DFT results

Task: estimate the HISS result for missing O atom with N added, near the boundary of amorphous SiO₂ on amorphous InGaZnO₄ (depth in a-InGaZnO₄ = 3.3 Å, relative to interface 1) (remark: one site in one model; the glass itself may hold the carrier; the passivant doesn't stay bonded at the defect; includes a wider rearrangement of the stack; an unsure charge correction; its depth differs with its charge; the same calculation in HSE06 missed its lab check).
Answer: ε(+4/+1) − E_VBM, a-InGaZnO₄ 2.59 eV